[LDA] Cd1 S1 (No. 194), [11-20] axis strained by +2%, remaining dimensions unchanged: calculated band gap = 0.40 eV; vs observed: unstrained Cd1 S1 (P63mc): band gap = 2.4 eV (295 K)